r2SCAN gives PrPS (space group No. 62) (calculated at 600 K) a median mean free path of heat-carrying phonons of 19 nm, a v$_{median}$ of heat-carrying phonons of 2.6 km s⁻¹ and a median phonon lifetime (heat-carrying modes) of 6.6 ps.
r2SCAN gives CuMg$_{2}$O$_{3}$ (space group No. 12) (calculated at 600 K) a median mean free path of heat-carrying phonons of 25 nm, a v$_{median}$ of heat-carrying phonons of 4.5 km s⁻¹ and a median phonon lifetime (heat-carrying modes) of 5.0 ps.
r2SCAN predicts that TaMnFeGe (space group F-43m) has a constant-volume specific heat (Cv, 298 K) of 0.248 J/g·K.
r²SCAN+U predicts that Ni$_{3}$VO$_{4}$(AsO$_{4}$) (space group No. 12) (calculated at 300 K) has a median mean free path of heat-carrying phonons of 81 nm, a v$_{median}$ of heat-carrying phonons of 3.6 km s⁻¹ and a median phonon lifetime (heat-carrying modes) of 22 ps.